r²SCAN predicts that the (110) surface of tetragonal Y5PdCu4 in #123 (4.9 Å thick layer) (remark: doubtful) has a DOS within ~0.2 eV of EF of 0.974 states/eV per atom.
vdW-DF3-opt1 gives Sc8Si4Te3Se in R-3m (remark: doubtful: it includes the strain energy of another functional's geometry) a formation energy from the elements of -1.0 eV/atom.